{"formula": "Co2Ni", "sg": "I41/amd", "xc": "PBEsol", "lowest optical phonon at the zone centre (negative if imaginary) [cm⁻¹]": 125.9}
{"formula": "RhMo2Ta3", "sg": "P4/mmm, no. 123", "xc": "MACE-MPA-0 (machine-learned potential)", "lowest optical phonon at the zone centre (negative if imaginary) [cm⁻¹]": 70.93}
{"formula": "CuAg3Co2", "sg": "P3m1, no. 156", "xc": "EAM (force field)", "lowest optical phonon at the zone centre (negative if imaginary) [cm⁻¹]": 44.12}
{"formula": "Ti3HfC2N2", "sg": "P4mm, no. 99", "xc": "PBEsol", "lowest optical phonon at the zone centre (negative if imaginary) [cm⁻¹]": 148.1}
{"formula": "Al5Ru6Ti", "sg": "Cmmm, no. 65", "xc": "PET-MAD-S 1.6 (machine-learned potential)", "lowest optical phonon at the zone centre (negative if imaginary) [cm⁻¹]": 136.7}
{"formula": "LaIrSbO6", "sg": "P312", "xc": "MACE-MPA-0 (machine-learned potential)", "lowest optical phonon at the zone centre (negative if imaginary) [cm⁻¹]": 106.4}
{"formula": "VHf2CN2", "sg": "P3m1, no. 156", "xc": "PBEsol", "lowest optical phonon at the zone centre (negative if imaginary) [cm⁻¹]": 101.9}
{"formula": "Cd3Mg2S4Te", "sg": "R3m, no. 160", "xc": "PBEsol", "lowest optical phonon at the zone centre (negative if imaginary) [cm⁻¹]": 26.35}
{"formula": "Al12Ti", "sg": "Im-3, no. 204", "xc": "PBEsol", "lowest optical phonon at the zone centre (negative if imaginary) [cm⁻¹]": 120.6}
{"formula": "AgPd2Sc4", "sg": "R-3m, no. 166", "xc": "PET-OMat-S (machine-learned potential)", "lowest optical phonon at the zone centre (negative if imaginary) [cm⁻¹]": 77.26}
{"formula": "W2NbGe2Si4", "sg": "I4mm, no. 107", "xc": "PBEsol", "lowest optical phonon at the zone centre (negative if imaginary) [cm⁻¹]": 106.6}
{"formula": "Ti4HfC5", "sg": "I4/m, no. 87", "xc": "MACE-MPA-0 (machine-learned potential)", "lowest optical phonon at the zone centre (negative if imaginary) [cm⁻¹]": 202.5}